Q: What does r²SCAN + Landauer transport give for the B-doped Σ11(332)[1-10] symmetric tilt grain boundary in bcc W (interstitial, 1.06 solute atoms/nm²) (remark: this method missed its lab check on pure metals' clean boundaries; the functionals differ widely on the added resistance; may not be converged)?
A: The change in specific resistance relative to the clean grain boundary is -0.090 fΩ m², the specific resistance (resistance × area) is 1.65 fΩ m², the R̄ is 58.1 % and the Landauer conductance per unit area is 0.3519 ×10¹⁵ S/m².

Task: estimate the PBEsol + SOC + Landauer transport result for carbon at a Σ5 (001) twist grain boundary in face-centered cubic iridium (interstitial, 1.35 solute atoms/nm²) (remark: the same calculation in r2SCAN missed its lab check on pure metals' clean boundaries; may not be converged).
Answer: change in specific resistance relative to the clean grain boundary 0.001 fΩ m², specific resistance (resistance × area) 0.613 fΩ m², R̄ 54.1 % and Landauer conductance per unit area 0.8825 ×10¹⁵ S/m²

Q: What does PBEsol + Landauer transport give for Co_Sc at the Σ3 (112)[1-10] STGB in L1₂ Al3Sc (with 1.22 solute atoms per square nanometre) (remark: the same calculation in r2SCAN missed its lab check on pure metals' clean boundaries; what a magnetic solute adds depends strongly on the functional; the functionals differ on the solute's moment; may not be converged; its magnetic state is unsure)?
A: The change in specific resistance relative to the clean grain boundary is 0.21 fΩ m², the specific resistance (resistance × area) is 1.95 fΩ m², the R̄ is 52.4 % and the Landauer conductance per unit area is 0.2689 ×10¹⁵ S/m².

Task: estimate the LAK + Landauer transport result for Ni at the (11-23)[1-100] symmetric tilt grain boundary in hcp Ru (substituting for Ru, 1.21 solute atoms per nm²) (remark: the same calculation in r2SCAN missed its lab check on pure metals' clean boundaries; may not be converged).
Answer: change in specific resistance relative to the clean grain boundary -0.011 fΩ m², specific resistance (resistance × area) 0.646 fΩ m², R̄ 53.1 % and Landauer conductance per unit area 0.8211 ×10¹⁵ S/m²

Task: estimate the PBEsol + Landauer transport result for Sn on the Ti sublattice at the (131) twin in C54 TiSi2 (solute density 2.74 per nm², axis labels chosen so that a < b < c) (remark: the same calculation in r2SCAN missed its lab check on pure metals' clean boundaries; the solute changed the boundary's structure; may not be converged).
Answer: change in specific resistance relative to the clean grain boundary 0.3 fΩ m², specific resistance (resistance × area) 2.22 fΩ m², R̄ 58.0 % and Landauer conductance per unit area 0.2611 ×10¹⁵ S/m²

Q: What does r²SCAN + Landauer transport give for Al substituting for Si at the (111) twin boundary in MnP-type NiSi (0.88 solute atoms per nm²) (remark: this method missed its lab check on pure metals' clean boundaries; the solute hardly binds there; the solute's site lies off the boundary plane; may not be converged)?
A: The change in specific resistance relative to the clean grain boundary is -0.010 fΩ m², the specific resistance (resistance × area) is 1.55 fΩ m², the R̄ is 48.6 % and the Landauer conductance per unit area is 0.3144 ×10¹⁵ S/m².

Q: What does LAK + Landauer transport give for the fcc Rh Σ7(321)[-111] symmetric tilt GB with Ta solute (sitting substitutionally on Rh positions, solute excess counted as 1.23 solute atoms per nm²) (remark: the same calculation in r2SCAN missed its lab check on pure metals' clean boundaries; may not be converged)?
A: The change in specific resistance relative to the clean grain boundary is 0.031 fΩ m², the specific resistance (resistance × area) is 0.526 fΩ m², the R̄ is 55.0 % and the Landauer conductance per unit area is 1.047 ×10¹⁵ S/m².

Q: What does r²SCAN + Landauer transport give for Si solute at the Σ = 7 (111) twist boundary in face-centred cubic Cu (sitting substitutionally on Cu positions, solute excess counted as 0.86 solute atoms per nm²) (remark: this method missed its lab check on pure metals' clean boundaries; the solute changed the boundary's structure; may not be converged)?
A: The change in specific resistance relative to the clean grain boundary is 0.003 fΩ m², the specific resistance (resistance × area) is 0.107 fΩ m², the R̄ is 10.7 % and the Landauer conductance per unit area is 0.9970 ×10¹⁵ S/m².